| crystal | space group | theory | lightness (L*) | CIELAB a* | color parameter b* | chroma in the CIE L*a*b* colour space |
|---|---|---|---|---|---|---|
| Nb$_3$PSe$_3$ | P6$_3$/m | r2SCAN meta-GGA | 69 | 0.00 | 2 | 2 |
| Ir$_4$WTa$_3$ | Pmmm | r2SCAN meta-GGA | 76 | -1 | -7 | 7 |
| SnIn$_5$La$_6$ | Immm | r2SCAN meta-GGA | 82 | -1 | 2 | 3 |
| Zr6RhTe2 | P-62m | r2SCAN meta-GGA | 79 | 0.00 | 4 | 4 |
| YTiTaIr2 | I-4m2 | r2SCAN meta-GGA | 72 | 2 | 3 | 4 |
| TaTiSe$_4$ | P2/m | r²SCAN+rVV10 | 63 | 13 | 16 | 21 |
| Al$_3$Au$_4$Cu | I4/mmm | r2SCAN meta-GGA | 88 | -1 | 0.00 | 1 |
| Pd$_3$YB | P4mm | r2SCAN meta-GGA | 80 | 3 | -1 | 3 |
| InCuPtPd | Pmmm | r2SCAN meta-GGA | 82 | -1 | 4 | 4 |
| Mo$_8$VNb$_3$ | Immm | r2SCAN meta-GGA | 81 | -1 | 0.00 | 1 |
| PtCa$_2$As$_2$ | C2/m | r2SCAN meta-GGA | 69 | -1 | 2 | 2 |
| Sn$_3$AuSr | Cmmm | r2SCAN meta-GGA | 81 | 0.00 | 6 | 6 |
| molybdenum diphosphide (MoP$_2$) | Cmc2$_1$ | r2SCAN meta-GGA | 75 | -1 | 1 | 1 |
| BaGaBi2 | C2/c | r²SCAN+rVV10 | 78 | -2 | -1 | 3 |
| Sn$_4$Pd$_3$RhCa$_2$ | P$\bar{4}$m2 | r2SCAN meta-GGA | 82 | 3 | 13 | 13 |
| Al$_3$CuZr$_{12}$ | P4/mmm | r2SCAN meta-GGA | 80 | 1 | 1 | 1 |
| Zn$_4$Rh$_2$Ba$_3$ | C2/m | r2SCAN meta-GGA | 79 | 0.00 | 0.00 | 0.00 |
| MoRu2Zn | Fm-3m | r2SCAN meta-GGA | 85 | -1 | -2 | 3 |
| dicobalt carbide (Co$_2$C) | Pnnm | r2SCAN meta-GGA | 76 | -1 | 2 | 2 |
| MoW$_3$Te$_2$Se$_2$S$_4$ | P3m1 | r²SCAN+rVV10 | 70 | 1 | -3 | 3 |
| Bi$_2$La$_4$SbTe | P2/m | r²SCAN+rVV10 | 67 | 0.00 | 0.00 | 0.00 |
| Ti2Cu3Si | P63/mmc | r2SCAN meta-GGA | 78 | 2 | -1 | 2 |
| Ti$_4$SbAsN$_2$ | P$\bar{6}$m2 | r2SCAN meta-GGA | 78 | 1 | 4 | 4 |
| Ga$_5$CuSc$_3$ | P$\bar{6}$2m | r2SCAN meta-GGA | 78 | 2 | 0.00 | 2 |
| Ni$_3$Ba$_2$As$_4$ | Fmmm | r2SCAN meta-GGA | 71 | -1 | -2 | 2 |
| Ca4Ga3Al | Pmm2 | r2SCAN meta-GGA | 79 | 5 | 3 | 6 |
| Al$_2$Ca$_4$N | I4$_1$/amd | r2SCAN meta-GGA | 73 | 0.00 | -6 | 6 |
| In$_4$ZnPt | P4/mmm | r2SCAN meta-GGA | 87 | -2 | -3 | 4 |
| AlAuLa | Imm2 | r2SCAN meta-GGA | 77 | -1 | -1 | 1 |
| Ni$_3$Y$_3$Ge | C2/m | r2SCAN meta-GGA | 79 | 1 | 6 | 6 |
| Pt$_2$NiCo | P4/mmm | r2SCAN meta-GGA | 84 | -1 | 1 | 1 |
| AuPd$_2$Zr$_2$ | Cmcm | r2SCAN meta-GGA | 71 | 3 | 2 | 4 |